## ScPt2Si in Cmcm
DFT (r2SCAN) results
rms group velocity of electrons at the Fermi energy: 5.92 10⁵ m/s